Computed values

Within DFT-r2SCAN, BaPdH (space group No. 63) is found to have a crystallographic density D_x of 5.77 g/cm³, a cohesion energy of 3.26 eV/atom and a total density of states (TDOS) at E_F of 0.145 per eV per atom. GaInSb2 under −1.5% strain was studied in golden rule with model ε(q) on k·p from HSE with spin-orbit coupling, exact exchange interpolated by composition, where its log10 of the direct eeh Auger coefficient equals -27.08 cm⁶/s.